Ca5LaCo6N6 (C222) was studied in r²SCAN, where its net moment equals 0.00 μB per atom.